First-principles data

M08-SO run on InGaPAs [Pmm2], under biaxial strain of -1.6% in the (001) plane finished: theoretical minimum vertical band gap = 2.786 eV
HSE run on GaAl3P3As [P3m1] finished: theoretical minimum vertical band gap = 2.454 eV, Voigt–Reuss–Hill shear modulus = 49.78 GPa, Hill-averaged Young's modulus = 125.0 GPa, second-order elastic constant C11 = 158.5 GPa, second-order elastic constant C12 = 55.92 GPa, second-order elastic constant C13 = 39.55 GPa
r2SCAN+rVV10 run on C6H8O2 [C2/c] finished: theoretical minimum vertical band gap = 2.887 eV
HSE run on B6As5Sb [Cm], under biaxial strain of +2% in the (001) plane, other dimensions fixed finished: theoretical minimum vertical band gap = 1.726 eV, strain energy Es = 12.04 meV atom⁻¹, mean in-plane stress (negative in compression) = 6.462 GPa
ωB97X run on orthorhombic mercuric oxide, under biaxial strain of -1.6% in the (010) plane finished: theoretical minimum vertical band gap = 7.932 eV
GW (G₀W₀@HSE06) run on MgAl2GeO6 [P-3m1], under biaxial strain of -2.4% in the (0001) plane finished: theoretical minimum vertical band gap = 4.001 eV
HSE run on InGeP [P3m1], under biaxial strain of +1.5% in the (0001) plane finished: theoretical minimum vertical band gap = 0.557 eV, strain energy Es = 5.425 meV atom⁻¹, mean in-plane stress (negative in compression) = 2.164 GPa
evGW@r2SCAN run on SrAuO2 [C2/m], uniaxial [010] strain of -1% finished: theoretical minimum vertical band gap = 3.953 eV
evGW0@r2SCAN run on MgGaF5 [C2/c], under biaxial strain of -3.6% in the (100) plane finished: theoretical minimum vertical band gap = 10.89 eV
mBJ run on hexagonal diamond silicon, shear strain of +2.25% between the [0001] and [1-100] directions finished: theoretical minimum vertical band gap = 1.706 eV; vs experiment: unstrained Si (diamond, Fd-3m): smallest direct gap = 3.4 eV (approximate)
GGA-PBEsol run on CaSn2S3 [P-3m1], at 1.5 gigapascals finished: theoretical minimum vertical band gap = 0.238 eV
HSE run on Zn3SnHg2S6 [P1], uniaxial [100] strain of -2.4% finished: theoretical minimum vertical band gap = 1.903 eV, strain energy Es = 1.898 meV atom⁻¹, stress along the uniaxial loading direction (positive for tension) = -1.044 GPa